According to rev-vdW-DF2, subsurface N interstitial at the Al-terminated Al3Ti(110) surface (the most weakly bound atom of an adsorbed layer of 5.7 N atoms/nm² (4 per cell), with the others left on the surface, most stable site up to 2.15 Å deep) has a vibrational frequency of N in the fixed host (lowest of three modes) of 369 cm⁻¹, a vibrational frequency of N in the fixed host (middle of three modes) of 509 cm⁻¹ and a vibrational frequency of N in the fixed host (highest of three modes) of 669 cm⁻¹.

According to rev-vdW-DF2, Nb(110) with subsurface interstitial N (1.6 N atoms/nm², most stable site up to 2.15 Å deep) has a vibrational frequency of N in the fixed host (lowest of three modes) of 453 cm⁻¹, a vibrational frequency of N in the fixed host (middle of three modes) of 472 cm⁻¹ and a vibrational frequency of N in the fixed host (highest of three modes) of 661 cm⁻¹.

At the rev-vdW-DF2 level, atomic N on the Si-terminated hexagonal MoSi2(10-11) surface (the most weakly bound atom of an adsorbed layer of 5.6 N atoms/nm² (4 per cell), with the others left on the surface, most stable site) (remark: the layer reconstructs the surface, and other reconstructions may be lower; metastable, as a structure with another adatom moved lies lower) shows a vibrational frequency of N in the fixed host (lowest of three modes) of 404 cm⁻¹, a vibrational frequency of N in the fixed host (middle of three modes) of 484 cm⁻¹ and a vibrational frequency of N in the fixed host (highest of three modes) of 603 cm⁻¹.